crystal	space group	functional	result
Sn4Te5	P-3m1	r2SCAN+rVV10	elastic constant C11 62.4 GPa; elastic constant C12 23.9 GPa; elastic constant C13 27.8 GPa; elastic constant C33 42.0 GPa; elastic constant C44 10.5 GPa; elastic constant C14 -5.5 GPa
AgBi5Se8	F-43m	r2SCAN+rVV10	elastic constant C11 58.0 GPa; elastic constant C12 48.1 GPa; elastic constant C44 7.7 GPa
CaHf₃Zr₂N₆	C2/m	r²SCAN	bulk modulus B 234 GPa
La2Pt3Cu	Fmmm	r²SCAN	formation energy -0.97 eV/atom